Calculated properties

DFT-r2SCAN gives Sc4TiRu5 in P4/mmm (remark: metallic, and in good metals electrons carry most of the heat) a ratio of bulk modulus to shear modulus of 2.41, a longitudinal speed of sound of 5.78 km s⁻¹, a transverse acoustic velocity of 2.99 km s⁻¹, a v_m of 3.35 km s⁻¹, a Θ_D of 397 K and a κ_L,min of 1.0 W/mK.

DFT-HSE06 gives K₂TlPdF₆ in No. 12 a calculated min. direct gap of 2.27 eV.

DFT-r2SCAN gives double perovskite NaLa₂IrO₆ a size of the La NMR quadrupolar coupling C_Q of 56.6 MHz and a La NQR frequency ν_NQR (highest line) of 12.0 MHz.

r2SCAN+rVV10 predicts that KMnBi in No. 129 has a total magnetic moment per atom of 0.00 μB per atom.

DFT-r2SCAN predicts that La3Al2Ge4 in C2/m has a germanium 4s occupation number per atom of 1.3, a centre of gravity of the occupied Ge 4s states with respect to the Fermi energy of -9.22 eV, a germanium 4p occupation number per atom of 2.8 and a centre of gravity of the occupied Ge 4p states with respect to the Fermi energy of -3.34 eV.

r2SCAN+U predicts that Cu3Fe2(SeO3)6 in P21/c has a ratio of bulk modulus to shear modulus of 1.71, a longitudinal speed of sound of 4.74 km s⁻¹, a transverse acoustic velocity of 2.71 km s⁻¹, a v_m of 3.01 km s⁻¹, a Θ_D of 377 K and a κ_L,min of 1.0 W/mK.

DFT-r2SCAN predicts that CsNaSnO₃ in No. 63 has a valence-band separation E_v1 − E_v2 of 0.00 eV.

DFT-r2SCAN gives Ca₂Ge₃ in No. 63 a ⟨q_Bader⟩(Ca) of 1.38 e and a ⟨q_Bader⟩(Ge) of -0.92 e.